r2SCAN meta-GGA gives Ba7Cl2F12 [P-6] an isochoric specific heat at 298 K of 0.389 J/(g K).
r2SCAN+U+rVV10 gives Cl7SeTi3 [P3] an isochoric specific heat at 298 K of 0.536 J/(g K).
r2SCAN+rVV10 predicts that MgHgTe2 [R3m] has an isochoric specific heat at 298 K of 0.200 J/(g K).
r2SCAN+rVV10 gives Ba4CaTe5 [R-3m] an isochoric specific heat at 298 K of 0.200 J/(g K).
r2SCAN meta-GGA gives Ca2Cu2HfS5 [C2/m] an isochoric specific heat at 298 K of 0.421 J/(g K).
r2SCAN+rVV10 gives Tl2HfSe3 [P21/m] an isochoric specific heat at 298 K of 0.177 J/(g K).
r2SCAN meta-GGA predicts that MgN2Zr [I41/amd] has an isochoric specific heat at 298 K of 0.530 J/(g K).
r2SCAN+U predicts that F3FeK2O4S [Pbcn] has an isochoric specific heat at 298 K of 0.728 J/(g K).
r2SCAN+rVV10 predicts that BaCa4Te5 [C2/m] has an isochoric specific heat at 298 K of 0.259 J/(g K).
r2SCAN meta-GGA predicts that F4MgZn [Pnc2] has an isochoric specific heat at 298 K of 0.754 J/(g K).
r2SCAN meta-GGA gives O10Sn3Ti2 [Cmm2] an isochoric specific heat at 298 K of 0.454 J/(g K).
r2SCAN+rVV10 predicts that C8H16N2O8S2 [P-1] has an isochoric specific heat at 298 K of 1.09 J/(g K).
r2SCAN meta-GGA gives AcO2SeY [P4mm] an isochoric specific heat at 298 K of 0.256 J/(g K).
r2SCAN+rVV10 predicts that CrMnRb2S4 [Fddd] has an isochoric specific heat at 298 K of 0.448 J/(g K).
r2SCAN+rVV10 gives MgGa2Se4 [I-4] an isochoric specific heat at 298 K of 0.340 J/(g K).
r2SCAN meta-GGA gives Ba3Ge6N4O9 [P3] an isochoric specific heat at 298 K of 0.388 J/(g K).
r2SCAN+rVV10 predicts that Hg3MgTe4 [P-43m] has an isochoric specific heat at 298 K of 0.171 J/(g K).
r2SCAN meta-GGA predicts that lanthanum silver oxysulfide [P4/nmm] has an isochoric specific heat at 298 K of 0.308 J/(g K).
r2SCAN+rVV10 gives Cl8Hg2PdRb2 [C2/m] an isochoric specific heat at 298 K of 0.320 J/(g K).
r2SCAN meta-GGA gives BTO [P21/m] an isochoric specific heat at 298 K of 0.417 J/(g K).
r2SCAN meta-GGA gives MgO5Zn4 [P3m1] an isochoric specific heat at 298 K of 0.534 J/(g K).
r2SCAN+rVV10 predicts that K2PrBr5 [Pnma] has an isochoric specific heat at 298 K of 0.315 J/(g K).
r2SCAN meta-GGA predicts that CeNa6O5 [I4mm] has an isochoric specific heat at 298 K of 0.729 J/(g K).
r2SCAN meta-GGA gives AlAuCr4S8 [F-43m] an isochoric specific heat at 298 K of 0.442 J/(g K).
r2SCAN+rVV10 gives C2H6KN4O4P [Fdd2] an isochoric specific heat at 298 K of 0.944 J/(g K).
r2SCAN+rVV10 predicts that Al2TeS2 [I41md] has an isochoric specific heat at 298 K of 0.437 J/(g K).
r2SCAN+rVV10 predicts that CaLaAgTe2Se [Cmcm] has an isochoric specific heat at 298 K of 0.235 J/(g K).
r2SCAN meta-GGA gives lithium orthotantalate [C2/m] an isochoric specific heat at 298 K of 0.563 J/(g K).
r2SCAN meta-GGA gives magnesium metavanadate [C2/c] an isochoric specific heat at 298 K of 0.723 J/(g K).
r2SCAN meta-GGA predicts that CaO12Sn4Sr3 [Pm] has an isochoric specific heat at 298 K of 0.414 J/(g K).
r2SCAN meta-GGA gives ZnScGaO4 [R3m] an isochoric specific heat at 298 K of 0.547 J/(g K).
r2SCAN meta-GGA predicts that AgBa2O4Sc [P4/mmm] has an isochoric specific heat at 298 K of 0.348 J/(g K).